At the harmonic transition-state theory on optB88-vdW//rev-vdW-DF2 level, the O*-driven removal of the hfac ligand from Rh(hfac)* as adsorbed CF3C(O)2CHC(CF3)O on rhodium(100), leaving Rh* (hfac: hexafluoroacetylacetonate) (remark: the same calculation in rev-vdW-DF2 missed its lab check on barriers; the saddle is only one stage's, and another may be higher; the barrier may be too low, as DFT didn't follow the whole path; the barrier may be far too high, as the path may not begin at the reactant's lowest pose; DFT didn't follow the whole path) shows a log10 k_b (s⁻¹ per site, unit coverages) at 300 °C of 5.8. At the RPBE//rev-vdW-DF2 level, the surface step Si3H8* + F* → SiH3SiH2SiH2* + HF* on the Si-terminated (111) surface of C54 TiSi2 with 13.2 pre-adsorbed F per nm² (in-plane cell area 1.36 nm²) (remark: the surface itself rearranges; the layer rearranges into a lower form than its reference; it may split as it lands; the layer has a lower arrangement that the search missed; the barrier may be too high, as the path starts above the reactants' lowest state; the search may have missed a lower arrangement of the layer; may include a further rebuilding of the surface; the layer is metastable) shows a ΔE‡ from the separately adsorbed reactants of 2.76 eV. According to binary-encounter-Bethe (BEB) theory on G0W0 levels//ωB97X-D3(BJ), gaseous GeCl2(PH3) (name: dichloro(phosphine)germanium) (remark: not checked against measurements) has an electron ionization (EI) cross-section peak energy of 61 eV. According to r2SCAN ΔSCF on r2SCAN+rVV10 geometries, a C atom (in C2H5Zn; bonded to 3 H and C) of the adsorbed product of the step ZnEt2 → ZnEt* + Et* on bare Pd(111) (coverage 0.95 per nm²) (remark: its lab check passed, but had no case like this; the product may have lower forms) has a C 1s core-level binding energy relative to E_F (calibrated against one experimental peak) of 283.88 eV.